Computed values

RPBE ΔSCF on r2SCAN+rVV10 geometries gives an O atom (in CO; bonded to C) of reacted COS (split into CO (on Ni) and S (on Al and Ni)) on bare NiAl(110) (coverage 1.08 per nm²) (remark: its lab check passed, but had no case like this; other products may be lower) an O 1s core-level binding energy (CLBE, Fermi-level reference, aligned to one measured peak) of 532.34 eV.
RPBE ΔSCF on r2SCAN+rVV10 geometries predicts that an O atom (bonded to C, and to Si and Ti of the surface) of intact adsorbed EtCOOH on clean (001)-oriented C54 TiSi₂ surface (coverage 0.64 per nm²) (remark: its lab check passed, but had no case like this; the thin slab distorts; the surface is metastable, as it has a lower form; a bond of the surface opens) has an O 1s core-level binding energy (CLBE, Fermi-level reference, aligned to one measured peak) of 532.01 eV.
LAK ΔSCF on r2SCAN geometries gives an O atom (bonded to 1 Hf at 2.01 Å and 2 W at 2.02 to 2.09 Å; 2.6 Å from the defect's centre; 1.6 Å into the monoclinic HfO2(010) from the electrode's outer plane) at interstitial N (1.7 Å into the monoclinic HfO2(010) from the electrode's outer plane) in a stack of monoclinic HfO2(010) between W(110) electrodes with 5.6 more O per nm² (remark: atoms' shifts narrowly missed their lab check; one small model of the interface; atoms move off their sites; the oxide's binding energies are probably too high) an O 1s core-electron binding energy (CEBE) from the Fermi level, with one-line calibration to experiment of 530.10 eV.
PBEsol ΔSCF on HSE06 geometries predicts that the mean line of the regular O atoms inside the amorphous Al2O3 in a stack of amorphous Al₂O₃ capped with amorphous HfO₂ (remark: one small model of the interface; the band offset between the layers probably has the wrong sign) has an O 1s core level to amorphous HfO₂ VBM energy separation (calibrated to one measured peak) of 529.37 eV.
r2SCAN ΔSCF gives an O atom (bonded to 4 Hf at 2.14 to 2.33 Å; 4.2 Å into the amorphous HfO2 from the electrode's outer plane) in a stack of amorphous HfO₂ layer between (001)-oriented TaN electrodes with an additional 4.8 oxygen atoms per square nanometre (remark: atoms' shifts narrowly missed their lab check; one small model of the interface; the stack has a lower, rebuilt form; the oxide's binding energies are probably too high) an O 1s core-electron binding energy (CEBE) from the Fermi level, with one-line calibration to experiment of 531.19 eV.
r2SCAN ΔSCF on r2SCAN+rVV10 geometries gives an O atom (in C4FeO4; bonded to C; one of 4 alike) of reacted Fe(CO)5 (split into C4FeO4 (on Cu) and CO (on Cu)) on Cu(111) (clean surface) (coverage 1.14 per nm²) (remark: its lab check passed, but had no case like this; other products may be lower) an O 1s core-level binding energy (CLBE, Fermi-level reference, aligned to one measured peak) of 531.63 eV.
r2SCAN ΔSCF on r2SCAN+rVV10 geometries predicts that an O atom (bonded to H and C, and to 2 Mo of the surface) of intact adsorbed hexafluoroacetylacetone (enol) on Mo(110) slab with a p(2×1) array of O adatoms in threefold-coordinated hollows (½ monolayer) (coverage 0.89 per nm²) (remark: its lab check passed, but had no case like this; at best metastable, as a reacted form is lower) has an O 1s core-level binding energy (CLBE, Fermi-level reference, aligned to one measured peak) of 533.74 eV.
r2SCAN ΔSCF on r2SCAN+rVV10 geometries gives a surface O atom (bonded to H and Hf, and to C of the adsorbate; 0.3 Å above the adsorbate-free surface's top heavy atom) beside intact adsorbed acetone on OH-terminated m-HfO₂(1̄11) (terminal OH: 2.3 nm⁻², bridging OH: 2.3 nm⁻²) (coverage 0.76 per nm²) (remark: its lab check passed, but had no case like this; a bond of the surface opens) a binding energy Eb of the oxygen 1s level with respect to the vacuum level of the surface without adsorbates (calibrated to one measured line) of 538.12 eV, a XPS chemical shift of O 1s from the substrate component of 2.91 eV, an O 1s XPS shift due to initial-state effects, measured from the substrate's own peak of 1.82 eV and an O 1s XPS shift due to final-state effects, measured from the substrate's own peak of 1.09 eV.